Computed values

We ran DFT (PBEsol) on Pb_In in tetragonal KInTe₂ (space group I4/mcm) (1 in 8) (remark: doubtful) and found that its net spin magnetization integrated over the cell is 0.494 μ_B and its maximum local spin moment is 0.045 μ_B.

When Ge_P (next to 4 In) in tetragonal AlIn₂Ga₂P₅ (space group I4̄m2) (1 in 25) is calculated with DFT (LDA) (remark: doubtful), the net spin magnetization integrated over the cell is 0.000 μ_B and the maximum local spin moment is 0.000 μ_B.